{"compound": "rock-salt MgO", "system": "O-site N next to Mg-site Na, charge -1, spin 1/2, about C4v symmetry, nucleus: Mg with 5 O at 2.09 to 2.14 Å and 1 N at 2.12 Å, 2.12 Å from the atom with the most spin, mean of 4 alike", "method": "PBEsol on HSE06 geometries", "remark": "the isotropic part lacks core polarization", "isotropic part of the ²⁵Mg hyperfine tensor [MHz]": 3.49, "anisotropic ²⁵Mg hyperfine coupling constant b (A∥ = a + 2b) [MHz]": -0.20}